Calculated properties

## amorphous indium gallium zinc oxide with an atomic ratio of In:Ga:Zn = 10:1:1, In atom (neighbours O at 2.15, 2.17, 2.17, 2.19, 2.20 and 2.26 Å; nearest metal Ga at 3.02 Å; 5.28 Å from the defect) at an O vacancy (charge +1; the missing O was bonded to 3 In; nearest metals In at 1.7 Å, In at 2.1 Å, In at 2.7 Å, In at 3.0 Å and In at 3.5 Å)
LAK on r2SCAN geometries results
remark: not checked against measurements; a learned potential made the glass; the structure isn't a minimum in HSE06; the isotropic part lacks core polarization; this form is never the stable one in HSE06
isotropic hyperfine constant A_iso of ¹¹⁵In: 33.3 MHz
principal ¹¹⁵In hyperfine coupling constant of least magnitude: 30.5 MHz
intermediate-magnitude principal value of the ¹¹⁵In hyperfine tensor: 30.9 MHz
principal value of A(¹¹⁵In) with the largest magnitude: 38.5 MHz

## gas-phase reaction GeH3(SH) → GeH3 + SH
CCSD(T)//PBE0-D3(BJ) results
remark: not checked against measurements
reaction enthalpy for bond cleavage at 298 K: 321.7 kJ mol⁻¹

## amorphous SiO2 with 4.1 OH per nm², reaction Ru(chd)(CO)3 → Ru(chd)(CO)2* + CO (Ru(chd)(CO)3 = tricarbonyl(1,3-cyclohexadiene)ruthenium) at a full inhibitor layer of acetic acid (bound by AcOH + OH* → C2H3O2* + H2O; 3.4 per nm²), 1.45 nm² cell
r2SCAN+rVV10 results
remark: one patch of a glass that a learned potential made; the slab has a lower form
Bader net atomic charge of the reacting O at the saddle point: -1.67 e
Bader net atomic charge of the reacting Ru at the saddle point: 0.76 e
Bader net atomic charge of the reacting C at the saddle point: 1.21 e

## Si-I, molybdenum interstitial, charge +1, spin 1/2, about C3v symmetry, nucleus: Si with 4 Si at 2.35 to 2.46 Å and 1 Mo at 2.72 Å, 2.72 Å from the atom with the most spin, mean of 3 alike
PBEsol on HSE06 geometries results
remark: sensitive to the k-mesh
net unpaired spin inside the atomic Voronoi polyhedron: 0.035 electrons

## the gas-phase silylation TaF5 + SiH2Cl2 → Ta(SiHCl2)F4 + HF
transition-state theory with Eckart tunneling on ωB97M-V//ωB97X-D3(BJ) results
remark: not checked against measurements
high-pressure-limit log₁₀(reaction efficiency per collision) at 100 °C: -29.9
high-pressure-limit log₁₀(reaction efficiency per collision) at 200 °C: -24.7
high-pressure-limit log₁₀(reaction efficiency per collision) at 300 °C: -21.2
high-pressure-limit log₁₀(reaction efficiency per collision) at 400 °C: -18.8

## Fe(110) surface
RPBE results
d-band center position of Fe in the first atomic layer, with EF as zero: -0.70 eV

## Pt (No. 225), freestanding NW (wire axis ∥ [100], D = 1.25 nm), 32 atoms per period
RPBE on rescaled PBEsol geometries results
remark: this method missed its lab check on elements' work functions
work function: 5.18 eV

## Ru adsorbed on free-standing single-layer 2H-MoTe2
r2SCAN+rVV10 with spin–orbit coupling results
remark: the same atoms are lower as another defect; such values missed their lab check
(+1/0) donor level above the valence band: 0.06 eV
(+1/0) donor level below the conduction band: 0.97 eV
vacuum-referenced (+1/0) charge transition level: -4.88 eV
(0/-1) acceptor level above the valence band: 0.96 eV
(0/-1) acceptor level below the conduction band: 0.08 eV
vacuum-referenced (0/-1) charge transition level: -3.98 eV

## ZnTe (No. 216), oxygen interstitial, optimal growth conditions for doping, O at -2.27 eV on a chemical-potential scale where the pure element is 0
r2SCAN+rVV10 with HSE06 band edges results
remark: a lower state may be missing; not checked against measurements
defect formation energy of the 0 charge state for EF at the valence band edge: 1.88 eV
defect formation energy of the -2 charge state for EF at the valence band edge: 4.33 eV
E_form (EF at midgap): 1.88 eV

## wurtzite GaN, tin-vacancy pair (Sn_{Ga}–Vac_{N}), total magnetic moment 0 μB for q = +2 and 1 μB for q = +1
HSE06 results
(+2/+1) double donor level above the valence band: 2.51 eV
(+2/+1) double donor level below the conduction band: 0.70 eV

## 4H-SiC (P63mc), B on C's site next to interstitial C, 4H polytype, charge 0, spin 1/2, on the quasi-cubic site of C, about Cs symmetry
r2SCAN on HSE06 geometries results
remark: this charge is never the stable one
integrated spin density summed over all B sites: 0.07 electrons
integrated spin density summed over all C sites: 0.65 electrons
integrated spin density summed over all Si sites: 0.28 electrons

## CH3CH(CH2)NCHCNC(CH2)CH3 adsorbed on Ni-terminated δ-Ni2Si(100) (axes b < a < c)
r2SCAN+rVV10//rev-vdW-DF2 results
remark: the same calculation in rev-vdW-DF2 missed its lab check
ΔE_form with CH4, NH3 and H2 gases as the energy reference: 8.75 eV

## one H2 molecule on free-standing nanoporous monolayer h-BN (one six-atom ring removed, 6 rim atoms each terminated by one H)
HSE06-D3(BJ) on r2SCAN+rVV10 geometries results
remark: r2SCAN+rVV10 missed its lab check on the few such cases measured
E_ads (physisorption, negative = bound): -0.046 eV

## N on O's site in amorphous In-Ga-Zn oxide (In:Ga:Zn = 3:1:2), at an O site originally bonded to In at 2.08 Å, In at 2.09 Å, In at 2.12 Å
HSE06 results
remark: a learned potential made the glass; not checked against measurements, and a related check on crystals missed; one site in one model
(+1/-1) transition level above the valence band: 1.60 eV

## the reaction RuOF* → RuO* + F* on Ru(0001)
optB88-vdW//rev-vdW-DF2 results
remark: the same calculation in rev-vdW-DF2 missed its lab check
forward barrier Ea,fwd, referenced to the adsorbed reactant: 0.82 eV

## amorphous In-Ga-Zn oxide (In:Ga:Zn = 1:1:4), In atom (bonded to 6 O; 3.97 Å from the defect) at interstitial H (charge -1; as a hydroxyl; nearest metals Ga at 2.5 Å, Zn at 2.7 Å, In at 2.8 Å, Ga at 3.4 Å and Zn at 3.6 Å)
HSE06 on r2SCAN geometries results
remark: such values missed their lab check, which had only other elements; a learned potential made the glass; metals trap two of the electrons, and in HSE06 such forms are almost never as stable as charge +1; includes a lasting rearrangement of the glass
¹¹⁵In quadrupolar coupling constant C_Q: 70 MHz

## initially bare rutile TiO2(110), after replacing 1.7 O per nm² by 2 Br each, 1.15 nm² cell
rev-vdW-DF2//r2SCAN+rVV10 results
remark: a rebuilt layer, which a real surface needn't reach; sensitive to the slab's thickness
ΔE_vac vs. the unmodified surface (referenced to the potential deep in the slab): 0.50 eV

## single molybdenum atom on the (100) face of palladium
transition-state theory on PBEsol results
remark: the same calculation in r2SCAN+rVV10 missed its lab check on barriers; the adatom is metastable, as it's lower once it enters or rearranges the surface; functionals disagree on its spin; the prefactor is assumed, and may be tenfold off; only a scale, as the barrier is under 3 kT
Γex per path for adatom exchange with a surface atom at 400 °C: 3.5e+11 s⁻¹

## ZnS (No. 216), (110) APB, after in-plane rigid-body translation from the ideal configuration
r²SCAN results
remark: not checked against measurements
planar fault energy: 2539 mJ/m²

## reaction Mo(CH2CHCHCH2)3(g) + 2 H2(g) → Mo(s) + CH2CHCHCH2(g) + 4 C2H4(g)
CCSD(T) with measured sublimation enthalpies results
reaction enthalpy at 298 K: -0.41 eV

## HfSiO4 (I41/amd), vacancy of Hf, charge -3, spin 1/2, about Cs symmetry, nucleus: Hf with 8 O at 1.96 to 2.36 Å, 2.35 Å from the atom with the most spin
PBEsol on HSE06 geometries results
remark: this charge is never the stable one
net unpaired spin inside the atomic Voronoi polyhedron: -0.007 electrons

## AlCl adsorbed on Co(0001)
optB88-vdW//rev-vdW-DF2 results
remark: the same calculation in rev-vdW-DF2 missed its lab check on binding energies
free energy of adsorption with harmonic vibrational contributions at 200 °C and 10 Pa: -1.47 eV
free energy of adsorption with harmonic vibrational contributions at 300 °C and 10 Pa: -1.24 eV
free energy of adsorption with harmonic vibrational contributions at 400 °C and 10 Pa: -1.02 eV

## zinc-blende GaAs (F-43m), interstitial Ni, net spin 1 μB at charge +1 and 0 μB at charge 0, in a metastable form at charge 0
DD-r2SCAN results
ΔQ in the one-dimensional configuration coordinate diagram (+1/0): 10.74 amu^½ Å
maximum atomic displacement between charge states +1 and 0: 1.35 Å

## zinc-blende GaP, P vacancy, q = +3, defect density 1×10²⁰ cm⁻³, without phonon-carrier scattering
PBEsol (partly with r2SCAN force constants) + T-matrix and Boltzmann transport results
remark: the same calculation in r2SCAN missed its lab check on dopants that give free carriers; the defect's scattering is probably a little low; a lower structure may have been missed; this charge state may not be the stable one
mean phonon relaxation rate due to defect scattering at 0.5 THz: 0.14 ns⁻¹
mean phonon relaxation rate due to defect scattering at 1 THz: 2.8 ns⁻¹
mean phonon relaxation rate due to defect scattering at 1.5 THz: 20 ns⁻¹
mean phonon relaxation rate due to defect scattering at 2 THz: 88 ns⁻¹
mean phonon relaxation rate due to defect scattering at 3 THz: 110 ns⁻¹

## TiHCl3* + H* → TiCl3* + H2* on Al-terminated Al3Ti(110)
harmonic transition-state theory on rev-vdW-DF2 results
remark: this method missed its lab check on barriers; the saddle is only one stage's, and another may be higher; DFT didn't follow the whole path
log10 k_fwd (s⁻¹ per site, unit coverages) at 200 °C: 3.9
log10 k_fwd (s⁻¹ per site, unit coverages) at 300 °C: 5.6
log10 k_fwd (s⁻¹ per site, unit coverages) at 400 °C: 6.8
log10(k_rev/s⁻¹) at 300 °C, per site at unit coverages: 6.9

## beta-Si3N4, chromium at the silicon position, total magnetic moment 1 μB for q = +1 and 2 μB for q = 0
DD-r2SCAN results
remark: from an extrapolated curve; such barriers missed their lab check, and real ones can be far lower
classical activation energy for hole capture at charge 0, from the CC diagram: 0.00 eV

## NO on CsCl-type RuSi(110) with mixed Ru/Si termination, cell cross-section 0.97 nm^2
r2SCAN+rVV10//rev-vdW-DF2 results
remark: not checked against measurements; at best metastable in rev-vdW-DF2; a forced packing, past saturation
average adsorption energy per adsorbate at a coverage of 16.5 nm⁻² (negative if bound): -0.65 eV

## H3PO4-assisted Si(NH2)F2-NHSiH3 + H2O reaction (aqueous Si–N cleavage, silicon nitride cluster model), 3 extra explicit H2O, [etchant] = 1 M, associative pathway
ωB97M-V/C-PCM//B3LYP-D4 results
remark: this method missed its lab check; probably overstates the barrier, as another protonated group would leave first; ωB97M-V's Si-N barriers are far below those from measured etch rates
Gibbs energy of activation at 25 °C taken as the largest increase from the reactants or any preceding minimum: 74.7 kJ mol⁻¹
lg(k/s⁻¹) per bond from Eyring theory at 25 °C and c(etchant) = 1 mol/L: -0.3

## C2H4* ⟶ CH2CH* + H* at the Si-terminated (011) facet of RhSi (MnP structure type, lattice constants b < a < c)
RPBE//rev-vdW-DF2 results
remark: not checked against measurements
ΔE of reaction with adsorbates at infinite separation: 0.31 eV

## oxygen vacancy in amorphous gallium–zinc oxide (Ga:Zn atomic ratio 1:2), EF at CBM, ½O2 as reference state, 156-atom structure no. 2
HSE06 results
remark: a learned potential made the glass; not checked against measurements; corrected for the glass's own relaxation
E_f + Em (lowest formation energy, long-range migration barrier), q = +2: 4.50 eV

## electron-impact ion-pair formation from gas-phase PH2(OH) yielding PH2⁺ and OH⁻
PBE0-D3(BJ)//ωB97X-D3(BJ) results
remark: not checked against measurements
minimum energy thermochemically required for the reaction at 0 K: 12.06 eV

## wet-etch step in which HF in water breaks the Al-F bond of AlF2(H2O)3-F, 3 extra explicit H2O, [etchant] = 1 M, incoming ligand coordinates to the metal first
r2SCAN-D4/SMD//B3LYP-D4 results
remark: this method missed its lab check
ΔG of the reactant complex vs. separated reactants (25 °C): -13.7 kJ mol⁻¹
first transition-state free energy with respect to infinitely separated reactants (aluminum–fluorine bond formation and hydrogen transfer, 25 °C): 13.5 kJ mol⁻¹
G(intermediate) − G(separated reactants) at 25 °C (bond intact, new non-aqua ligand on the metal): -18.8 kJ mol⁻¹
G_rel of transition state 2 (H transfer and Al–F bond rupture, 25 °C, zero at the isolated reactants): 14.3 kJ mol⁻¹
ΔG of the product complex vs. separated reactants (25 °C): -5.8 kJ mol⁻¹